Computed values

When O adatom on Ru(0001) with 1.9 MeCp per nm² preadsorbed (1.59 nm² cell) is calculated with RPBE//rev-vdW-DF2 (remark: the same calculation in rev-vdW-DF2 missed its lab check on clean surfaces; the clean surface's cell may differ in width), the change in adsorption energy from the clean surface (positive if weaker) is 0.03 eV.
When HCOOH adsorbed on Mo(321) precovered with 1.2 C6H6 per nm² (1.67 nm² cell) is calculated with rev-vdW-DF2 (remark: this method missed its lab check on clean surfaces; the clean surface's cell may differ in width), the change in adsorption energy from the clean surface (positive if weaker) is -0.06 eV.
When SiH3SiH2SiH2 adsorbed on Si-terminated Mo3Si(110) precovered with 5.9 I per nm² (1.35 nm² cell) is calculated with optB88-vdW//rev-vdW-DF2 (remark: the same calculation in rev-vdW-DF2 missed its lab check on clean surfaces; an adsorbate has partly split), the change in adsorption energy from the clean surface (positive if weaker) is 1.92 eV.
We ran rev-vdW-DF2 on Ir(CH2CHCHCH2)Cp adsorbed on Ir(111) precovered with 1.9 (Cp) per nm² (1.61 nm² cell) (remark: this method missed its lab check on clean surfaces; the layer has a lower arrangement that the search missed; it binds differently on the clean surface) and found that its change in adsorption energy from the clean surface (positive if weaker) is 0.12 eV.